First-principles data

Q: What does HSE06 give for N_O near the a-HfO₂/a-InGaZn₄O₇ interface (mixed Ga/Zn coordination (1 Ga, 2 Zn), 4.0 Å inside a-InGaZn₄O₇ from interface 2) (remark: one site in one model; a metastable level; the glass itself may hold the carrier; includes a wider rearrangement of the stack; not converged with the cell's size; this method missed its lab check)?
A: The trap energy ET − EV for the +4/+3 transition, with respect to the a-InGaZn₄O₇ valence band is 1.97 eV, the EC − Et (+4/+3, a-InGaZn₄O₇) is 0.51 eV, the trap energy ET − EV for the +4/+3 transition, with respect to the a-HfO₂ valence band is 1.99 eV and the EC − Et (+4/+3, a-HfO₂) is 3.56 eV.